B3LYP-D4/C-PCM with no outer waters run on [Ca(C₆H₅O₇)(H₂O)₅]⁻ dissolved in water, dodecahedral, singlet, ligand bound by 1 alcohol OH and 2 carboxyl O, protonated at coordinated alcohol O; ligand, in any protonation state: citrate finished: largest harmonic wavenumber = 3850 cm^-1
r²SCAN+rVV10//rev-vdW-DF2 run on dissociation of adsorbed SiH into adsorbed H and Si on Rh(111) with 7.0 preadsorbed SiCl per nm², simulation cell of 1.01 nm² in the surface plane (remark: the same calculation in rev-vdW-DF2 missed its lab check on clean surfaces' barriers; the barrier may be too high, as the path starts above the reactants' lowest state; the layer rearranges into a higher form than its reference, and a lower one may exist; the slab's lower magnetic state isn't used) finished: Ea from the adsorbed reactant = 1.02 eV, reverse activation barrier from the separately adsorbed products = 1.01 eV
r²SCAN + T-matrix and Boltzmann transport run on β-Si3N4 (space group P63/m), Ca on Si's site, charge -2, no free-carrier scattering, averaged over directions (remark: this method missed its lab check on dopants that give free carriers; the defect's scattering is probably a little low; rough, as it's largely extrapolated to long waves; this method makes the pure crystal's conductivity far too high) finished: phonon heat conductivity for 1 × 10²¹ defects per cubic centimeter at 300 K = 17.8 W/m-K
r²SCAN+rVV10 run on held-flat layered hexagonal Ga₀.₇₅Sc₀.₂₅N with 12.5% O substituting on the anion sublattice and 4.17% charge-compensating vacancies on the cation sublattice, zero pressure, one Ga₃₄Sc₁₂N₄₂O₆ SQS finished: Ga effective coordination number = 4.0, mean bond length around Ga = 1.981 Å, Sc effective coordination number = 4.7, mean bond length around Sc = 2.111 Å, N effective coordination number = 4.0, mean bond length around N = 2.011 Å
CCSD(T)//ωB97X-D3(BJ) run on gas-phase dissociative electron attachment e⁻ + nPrCHO → CH2CHO⁻ + C2H5, parent molecule: butanal (remark: not checked against measurements) finished: minimum energy thermochemically required for the reaction at 0 K = 1.69 eV
LAK on r²SCAN geometries run on amorphous InGaZnO4 of low density (5.24 g/cm³), O atom (neighbours Ga at 1.78 Å (which has 4 O), Zn at 1.97 Å (4 O), Zn at 1.97 Å (3 O); 2.96 Å from the defect) at an O vacancy holding two H (charge 0; as two H on metals; the missing O was bonded to 2 Ga and 1 Zn; nearest metals Zn at 1.7 Å, Ga at 2.0 Å, Ga at 2.7 Å, Zn at 2.8 Å and Zn at 3.5 Å) (remark: such values missed their lab check; a learned potential made the glass; includes a lasting rearrangement of the glass; the sign means little, as η is near 1) finished: ¹⁷O QCC (C_Q) = 4.33 MHz, electric field gradient asymmetry parameter = 0.93
HSE06 hybrid DFT run on wurtzite AlN with Mg on 6.25% of the cation sites and compensating vacancies on 2.08% of the N sites, zero pressure, one Al₄₅Mg₃N₄₇ SQS (remark: the same calculation in r2SCAN+rVV10 missed its lab check) finished: k_t² = 8.7 %
DFT (PBEsol) run on antipolar Pbca-HfO₂ with 3.12% of the host cations replaced by strontium and 1.56% of the oxygen sites left vacant to compensate, film constrained in plane to the (001) net of the polar phase, biaxially strained by -1%, own lowest-energy orientation, alloy modeled by one Hf₃₁SrO₆₃ SQS (remark: not checked against measurements) finished: total energy difference with respect to the Pca2_1 ferroelectric film = -20.8 meV per formula unit
RPBE//rev-vdW-DF2 run on reaction HCOOH* + O* → HCOO* + OH* on the Ru(101̄1) surface (remark: the top lies below the separated reactants or products) finished: activation energy relative to the separately adsorbed reactants = -0.08 eV
B2GP-PLYP-D3(BJ)//ωB97X-D3(BJ) run on the gas-phase dissociative electron attachment e⁻ + BBr2I → BBr2⁻ + I (remark: not checked against measurements) finished: minimum energy thermochemically required for the reaction at 0 K = 1.88 eV
LAK + Boltzmann transport with a constant mean free path run on ScZn₂ (space group P6₃/mmc), r2SCAN-relaxed structure (remark: not checked against measurements) finished: [ρ(B) − ρ(0)]/ρ(0) (orbital, B ⊥ J, mean of three axes, Bλ = 100 T nm) = 4.4 %, [ρ(B) − ρ(0)]/ρ(0) (orbital, B ⊥ J, mean of three axes, Bλ = 1000 T nm) = 76 %, orbital LMR at B × MFP = 100 T nm (mean of three axes) = 2.3 %, orbital LMR at B × MFP = 1000 T nm (mean of three axes) = 31 %
RPBE//rev-vdW-DF2 run on CNH₂ on δ-Ni₂Si(100), Ni-terminated, in the b < a < c axis setting (remark: the same calculation in rev-vdW-DF2 missed its lab check) finished: E_form (ref. CH₄(g), NH₃(g), H₂(g)) = 2.52 eV
r²SCAN+rVV10 run on antipolar Pbca-ZrO₂ with 3.12% of the host cations replaced by barium and 1.56% of the oxygen sites left vacant to compensate, film constrained in plane to the (111) net of the polar phase, biaxially strained by +3%, own lowest-energy orientation, alloy modeled by one Zr₃₁BaO₆₃ SQS finished: Ba effective coordination number = 7.6, mean bond length around Ba = 2.653 Å, Zr effective coordination number = 6.5, mean bond length around Zr = 2.160 Å, O effective coordination number = 3.3, mean bond length around O = 2.160 Å
rev-vdW-DF2 with HSE06 band edges run on hafnium(IV) oxide (HfO₂) (space group P4₂/nmc), molybdenum interstitial (Moᵢ), atoms exchanged with reservoirs of the pure elements (remark: a lower state may be missing; not checked against measurements) finished: formation energy for EF in the middle of the band gap = 3.28 eV, q minimizing the formation energy E_f(q) at EF = Eg/2 above the VBM = 2 e
scalar-relativistic r²SCAN run on an isolated pair of neutral Cr and Au atoms, lowest electronic state found, classical scattering by the repulsive part of the potential, by centre-of-mass energy (remark: not checked against measurements) finished: MTCS at 100 eV = 4.38 Å², MTCS at 300 eV = 2.78 Å², MTCS at 1000 eV = 1.59 Å², MTCS at 3000 eV = 0.869 Å²
PBEsol + Landauer transport run on the Σ5 (001) twist grain boundary in fcc Au (remark: the same calculation in r2SCAN missed its lab check) finished: RA product = 0.267 fΩ m², mean probability of electron backscattering at the interface = 18.7 %, Landauer conductance per unit area = 0.7025 ×10¹⁵ S/m²
r²SCAN with spin–orbit coupling + Boltzmann transport with a constant mean free path run on Zr5CuBi3 (space group P63/mcm), r2SCAN structure (remark: not checked against measurements) finished: [ρ(B) − ρ(0)]/ρ(0) (orbital, B ⊥ J, mean of three axes, Bλ = 100 T nm) = 2.9 %, [ρ(B) − ρ(0)]/ρ(0) (orbital, B ⊥ J, mean of three axes, Bλ = 1000 T nm) = 56 %, orbital LMR at B × MFP = 100 T nm (mean of three axes) = 1.2 %, orbital LMR at B × MFP = 1000 T nm (mean of three axes) = 18 %
r²SCAN+rVV10 run on Cs/1H-WS₂ monolayer with one upper-face S monovacancy (one Cs atom, no substrate), adsorbed state for incidence from below (remark: this method missed its lab check) finished: signed height from the midplane of the layer, positive above = -4.40 Å
ωB97X-D3(BJ) run on saddle point for the gas-phase VOCl₃ + NH₃ → V(NH₂)(OH)Cl₃ addition, singlet reaction channel finished: absolute frequency of the imaginary mode = 1183 cm^-1, r_V–H (extra reactant–reactant bond) = 1.91 Å, V–H Mayer BO (additional inter-reactant bond) = 0.14, q_Hirshfeld (first reactant fragment) = -0.08 e
r2SCAN meta-GGA run on threefold-coordinated Si atom bonded to two Si and one O, close to the interface of Al₂O₃/SiO₂ on Si(001), 0.5 Å into the silicon from its lower (001) interface with SiO₂ (interface 4) (remark: one site in one model; the same calculation in HSE06 failed its lab check) finished: U_eff (q = 0) = 0.89 eV
RPBE run on (031) twin boundary in C54-structured TiSi₂, in the a<b<c setting (remark: not checked against measurements) finished: separation energy = 2.84 J/m2
r²SCAN+rVV10 run on α-cristobalite SiO₂ (101) with silanol number αOH = 4.9 nm⁻² (single silanols), Cl atom (in C4H9Cl2HfO; bonded to Hf; one of 2 alike) of the adsorbed product of the step O-HfCl3* + tBuOH → O-HfCl2(OtBu)* + HCl (earlier: HfCl4 binds at O-H and loses Cl as HCl), adsorbed at a surface density of 0.61 × 10¹⁴ per cm² (remark: the product may have lower forms) finished: internuclear distance of the chlorine-hafnium bond = 2.35 Å, height along the surface normal, measured from the adsorbate-free slab's topmost heavy atom = 2.9 Å
RPBE on r²SCAN+rVV10 geometries run on one Ag atom on free-standing pristine monolayer InSe (remark: the same calculation in r2SCAN+rVV10 missed its lab check; may not be converged) finished: binding energy at the most stable site, relative to the free atom (positive = bound) = 0.25 eV, saddle-point energy for passing through, measured from the free-atom limit = 0.95 eV
RPBE on r²SCAN geometries run on pentatitanium trisilicide (Ti₅Si₃) (space group P6₃/mcm), aluminum diffusion via vacancies, Ti sublattice, paired with V_Ti, rich limits at the elemental references or the onset of spontaneous vacancy formation, other compounds not considered (remark: the same calculation in r2SCAN missed its lab check; diffusion in real samples may be far faster) finished: Ea for diffusion, equilibrium cv, Ti-rich = 4.96 eV, Ea for diffusion, equilibrium cv, Si-rich = 3.76 eV
r²SCAN with semicore states run on amorphous In-Zn oxide (In:Zn = 1:2), Zn atom (bonded to 4 O at 1.90 to 2.15 Å), defect-free, quenched sample 2 (remark: such values missed their lab check; a learned potential made the glass) finished: QCC C_Q for Zn-67 = 26.5 MHz
harmonic transition-state theory on rev-vdW-DF2 run on the reaction CuO(dmap)* → CuO* + dmap* on Cu(111), dmap: 1-dimethylamino-2-propoxide (remark: this method missed its lab check on barriers) finished: log10(kf/s⁻¹) at 200 °C = 3.8, log10(kf/s⁻¹) at 300 °C = 5.4, log10(kf/s⁻¹) at 400 °C = 6.6, log10 of the reverse reaction rate per site in s⁻¹ at unit coverages and 300 °C = 10.4
DD-RSH-CAM run on wurtzite zinc monoxide, zinc-site lead (Pb_{Zn}) finished: zero-phonon line for hole capture in charge state +1 = 2.14 eV, relaxation energy for hole capture in charge state +1 = 0.98 eV, avg. phonon energy (h⁺ capture at q = +1) = 64 meV, lower limit on the Huang–Rhys factor for hole capture by a center of charge +1 = 15.4, classical barrier for nonradiative hole capture in charge state +1 = 0.34 eV, PL peak position for radiative hole capture by the +1 charge state = 1.16 eV
r²SCAN ΔSCF on r²SCAN+rVV10 geometries run on adsorbate-free Si(100) with buckled Si-Si dimers in a p(2×2) arrangement, Cl atom (in ClMoO2; bonded to Mo) of the adsorbed product of the step MoO2Cl2 → MoO2Cl* + Cl*, adsorbed at a surface density of 0.85 × 10¹⁴ per cm² (remark: not checked against measurements; the product may have lower forms) finished: initial-state contribution to the Cl 2p3/2 core-level shift relative to Cl bonded to Mo in gas-phase MoO₂Cl₂ = -0.55 eV
ωB97M-V/SMD//B3LYP-D4 run on Si cluster model Si(OH)₂F-SiH₃ undergoing Si-Si oxidation by aqueous peroxyacetic acid, stepwise oxidative pathway, 1 M etchant, 3 added explicit waters (remark: this method missed its lab check; the change with temperature is unreliable) finished: Gibbs energy of activation at 80 °C taken as the largest increase from the reactants or any preceding minimum = 76.2 kJ mol⁻¹, log10 of the pseudo-first-order Eyring rate constant per bond in s⁻¹ at 80 °C and 1 mol/L etchant = 1.6
RPBE//r²SCAN+rVV10 run on amorphous AlOF (a-AlOF), reaction AlBr2* + F* + HBr(g) → AlBr3* + HF(g) at a top Al atom (originally bonded to 4 F and 2 O), for a reconstructed variant of the surface, lateral cell area 1.39 nm² (remark: not checked against measurements; a state may be metastable; one site of one small amorphous model) finished: reaction energy of ligand uptake = 1.28 eV
r2SCAN meta-GGA run on 4H-carborundum, complex formed by carbon-site nitrogen and an oxygen interstitial (N_{C}–Oᵢ), 4H polytype, charge -1, Cs symmetry, local vibrational mode: the highest of 2 found about its light atoms (remark: further local modes may be missing) finished: KE(defect O)/KE(mode) = 0.52, mode kinetic energy fraction on the larger contributor of 2 nearby C atoms = 0.16, normalised kinetic energy distribution (KED) weight of the C atom contributing less to the mode out of 2 nearby = 0.15, fraction of the mode's kinetic energy on a Si atom 1.68 Å from the defect's O atom (larger fraction of 2 such atoms) = 0.04, kinetic energy fraction of the mode localized on the smaller contributor of the 2 Si neighbors at 1.68 Å from the defect O = 0.03, vibration angle of the defect's O atom with respect to the c-axis = 90 °
TASK run on O vacancy near the interface of SiO₂ on both polar faces of 4H-SiC, in a-SiO₂ 0.9 Å from interface 1, the Si-face 4H-SiC(0001)/a-SiO₂ interface (remark: one site in one model; one charge is only metastable; the same calculation in HSE06 missed its lab check) finished: (+2/0) charge transition level above the VBM of 4H-SiC = -0.18 eV, (+1/0) charge transition level above the VBM of 4H-SiC = -0.55 eV